First-principles data

At the r2SCAN+rVV10 level, triisobutylaluminium adsorbed on a full inhibitor layer of butanethiol (bound by BuSH → C4H9S* + ½ H2; 5.7 per nm²), less one molecule per cell, on clean Ru(0001) surface (1.57 nm² supercell) (remark: not checked against measurements) shows a molecular adsorption energy (negative if bound) of -0.79 eV.
According to transition-state theory on ωB97M-V//r2SCAN+rVV10, (cyclopentadienyl)tris(dimethylamido)hafnium adsorbed on a full inhibitor layer of (dimethylamino)dimethyl(octyl)silane (bound by SiMe2(nOct)(NMe2) + H* → SiC10H23* + C2H7N; 2.8 per nm²), less one molecule per cell, on a-SiO2 with a surface OH coverage of 4.1 per nm² (1.45 nm² supercell) (remark: not checked against measurements; a better pose may have been missed; one patch of a glass that a learned potential made; the reference layer relaxed to a lower form; the slab has a lower form; with estimated vibrations) has a Arrhenius activation energy of molecular desorption (250 °C) of 0.88 eV, a log10 of the rate constant of molecular desorption in s⁻¹ (150 °C) of 8.6, a log10 of the rate constant of molecular desorption in s⁻¹ (250 °C) of 10.6 and a log10 of the rate constant of molecular desorption in s⁻¹ (350 °C) of 12.0.
According to transition-state theory on rev-vdW-DF2//r2SCAN+rVV10, trihydrido(trimethylamine)aluminium adsorbed on a full inhibitor layer of butanethiol (bound by BuSH → C4H9S* + ½ H2; 6.1 per nm²), less one molecule per cell, on bare Cu(111) (1.48 nm² cell, gas at 10 Pa) (remark: not checked against measurements; it binds more strongly between the inhibitors; rates may be too high at low temperature; with estimated vibrations) has a log10 of the equilibrium fractional coverage by the intact molecule, ignoring reactions (250 °C) of -9.7.
According to r2SCAN+rVV10, bis(ethylcyclopentadienyl)ruthenium adsorbed on a full inhibitor layer of aniline (bound by aniline + OH* → C6H6N* + H2O; 3.8 per nm²), less one molecule per cell, on disordered RuO2 layer on Ru(0001), with 3.8 OH per nm² (a model of ruthenium's native oxide) (1.57 nm² cell) (remark: one patch of a glass that a learned potential made) has a shortest distance from the molecule's H to the surface's O of 2.25 Å, a height of the precursor's Ru above the undisturbed layer's top heavy atom of -1.4 Å and a net Bader charge of the adsorbed molecule of 0.08 e.